Within HSE06-D3(BJ)//r2SCAN+rVV10, the etch step (*O)3Si(CF3) + H2O(g) → (*O)3Si(OH) + CHF3(g) (H2O replacing CF3) on α-cristobalite SiO2(101) slab terminated by 4.9 single Si–OH groups per nm² of surface (cell area 1.63 nm²) is found to have a position of the slab's lowest empty electronic level after the step and loss of any gaseous product (vacuum level set to zero) of -1.44 eV.
A boron–cobalt defect pair (B_Si–Co_i) in diamond cubic Si (charge state 0, S = 1, approximately C_3v symmetry) was studied in HSE06, where its total boron spin population equals 0.06 electrons, its total cobalt spin population equals 1.79 electrons and its total silicon spin population equals 0.15 electrons.
planar-constrained hexagonal h-GaN with 33.3% of the cations replaced by La (0 GPa, Ga32La16N48 quasirandom supercell, single configuration) was studied in PBEsol (remark: not checked against measurements), where its ΔE vs. wurtzite (B4) equals 274.3 meV per formula unit.
Within ωB97M-V//ωB97X-D3(BJ), the gas-phase dissociative electron attachment e⁻ + Al(NMe2) → Al⁻ + NMe2 (remark: not checked against measurements) is found to have a thermochemical threshold at 0 K of 3.48 eV.